Calculated properties

V2YGdO8 (space group I-4m2) by DFT (r2SCAN) => root-mean-square displacement of Gd along one axis at 298 K 0.069 Å, root-mean-square displacement of Y along one axis at 298 K 0.071 Å, root-mean-square displacement of V along one axis at 298 K 0.068 Å, root-mean-square displacement of O along one axis at 298 K 0.097 Å
Ta3LuO9 (space group Pnma) by DFT (r2SCAN) => root-mean-square displacement of Lu along one axis at 298 K 0.067 Å, root-mean-square displacement of Ta along one axis at 298 K 0.054 Å, root-mean-square displacement of O along one axis at 298 K 0.074 Å
K3HoP2O8 (space group P21/m) by DFT (r2SCAN) => root-mean-square displacement of K along one axis at 298 K 0.112 Å, root-mean-square displacement of Ho along one axis at 298 K 0.076 Å, root-mean-square displacement of P along one axis at 298 K 0.073 Å, root-mean-square displacement of O along one axis at 298 K 0.104 Å
TiNiCa2O6 (space group R-3) by r2SCAN+U => root-mean-square displacement of Ca along one axis at 298 K 0.088 Å, root-mean-square displacement of Ni along one axis at 298 K 0.048 Å, root-mean-square displacement of Ti along one axis at 298 K 0.061 Å, root-mean-square displacement of O along one axis at 298 K 0.086 Å
NbMg2LaN4 (space group Pmn21) by DFT (r2SCAN) => root-mean-square displacement of La along one axis at 298 K 0.085 Å, root-mean-square displacement of Mg along one axis at 298 K 0.083 Å, root-mean-square displacement of Nb along one axis at 298 K 0.067 Å, root-mean-square displacement of N along one axis at 298 K 0.087 Å
C2HN3 (space group Cmc21) by DFT (r2SCAN) => root-mean-square displacement of C along one axis at 298 K 0.047 Å, root-mean-square displacement of H along one axis at 298 K 0.127 Å, root-mean-square displacement of N along one axis at 298 K 0.050 Å
K3SbSeS3 (space group R3c) by r2SCAN+rVV10 => root-mean-square displacement of K along one axis at 298 K 0.192 Å, root-mean-square displacement of Sb along one axis at 298 K 0.131 Å, root-mean-square displacement of Se along one axis at 298 K 0.161 Å, root-mean-square displacement of S along one axis at 298 K 0.153 Å
SrGa4O7 (space group Pmn21) by DFT (r2SCAN) => root-mean-square displacement of Sr along one axis at 298 K 0.135 Å, root-mean-square displacement of Ga along one axis at 298 K 0.090 Å, root-mean-square displacement of O along one axis at 298 K 0.112 Å
HfIn2O5 (space group Pnma) by DFT (r2SCAN) => root-mean-square displacement of In along one axis at 298 K 0.076 Å, root-mean-square displacement of Hf along one axis at 298 K 0.062 Å, root-mean-square displacement of O along one axis at 298 K 0.089 Å
CrCu4Se4 (space group I-42m) by DFT (r2SCAN) => root-mean-square displacement of Cu along one axis at 298 K 0.124 Å, root-mean-square displacement of Cr along one axis at 298 K 0.092 Å, root-mean-square displacement of Se along one axis at 298 K 0.105 Å
Nb2Ca4O9 (space group P21/c) by DFT (r2SCAN) => root-mean-square displacement of Ca along one axis at 298 K 0.086 Å, root-mean-square displacement of Nb along one axis at 298 K 0.062 Å, root-mean-square displacement of O along one axis at 298 K 0.088 Å
TcTl2F6 (space group P-3m1) by DFT (r2SCAN) => root-mean-square displacement of Tl along one axis at 298 K 0.169 Å, root-mean-square displacement of Tc along one axis at 298 K 0.117 Å, root-mean-square displacement of F along one axis at 298 K 0.168 Å